When Nb2O5 (U3O8 type) is measured, the band gap is 3.3 eV. We ran HSE06 on R-Nb2O5 (C2/m) and found that its theoretical band gap is 3.7 eV.
We ran LDA (VWN) on Ga3NAs2 (I-4m2) (+1.5% isotropic strain within the (001) plane) and found that its theoretical band gap is 0.0 eV.
We ran LDA on CdGaAsSe (R3m) and found that its theoretical band gap is 0.0 eV.
We ran r2SCAN on Li3Nb3FeOs2Sn3 (Imm2) and found that its theoretical band gap is 0.6 eV.
We ran HSE06 on BaLaAgS3 (Cmcm) (-3% uniaxial deformation along [001]) and found that its theoretical band gap is 2.7 eV.
When La3RuZn2 (P4/mmm) (-1.6% isotropic strain within the (001) plane) is calculated with AM05, the theoretical band gap is 0.0 eV.
When GeMoTe3 (R-3) is calculated with LDA, the theoretical band gap is 0.0 eV.
When CuPS4 (P-1) is calculated with evGW0@r2SCAN, the theoretical band gap is 2.4 eV.